r2SCAN, with independent particles predicts that ilmenite NiTiO3 in R-3 (gap: own, wavelength: 193, period: 100, width: 30, height: 150) has a 193 nm refractive index (RI) of the film of 2.04 and an extinction coefficient κ of the film at a wavelength of 193 nm of 1.58.
DFT (r2SCAN) gives the (2 1 1) rock-salt TaN surface (remark: perhaps lowered by a distortion) a surface energy per unit area of 1.4 J m⁻².
DFT (r2SCAN) gives the (1 0 1) ZnCdSi2As4 surface in I-4 a surface energy per unit area of 0.7 J m⁻².
DFT (r2SCAN) gives PtHfO4 in P2/m a bulk elastic modulus of 83 GPa.
Boltzmann equation in r2SCAN gives Er2HfSeS4 in Pnma (temperature: 300) a r²SCAN-calculated mean κ_ph at 300 K of 3.13 W/m-K, a minimum over directions of the lattice thermal conductivity κ_l at 300 K from r2SCAN Boltzmann transport of 2.37 W/m-K, a max/min LTC anisotropy at 300 K (DFT-r2SCAN + BTE) of 1.49, an average frequency-normalised phonon broadening at 300 K at the r2SCAN level of 1.8 % and a proportion of κ_L due to wave-like phonon tunnelling at 300 K (Boltzmann equation, r2SCAN) of 7.93 %.
r2SCAN+U predicts that V2Ti2TlKO10 in Pna21 has a density of 4.11 g/cm3 and an E_hull (compound itself excluded from the hull) of 3 meV atom⁻¹.
DFT (r2SCAN) gives NiGe2 (nickel germanide) in Pnnm a ΔH_f of -0.1 eV atom⁻¹.
r2SCAN+rVV10 gives the (210) surface of Rb2LiSbF6 in Fm-3m a surface energy per unit area of 0.3 J m⁻².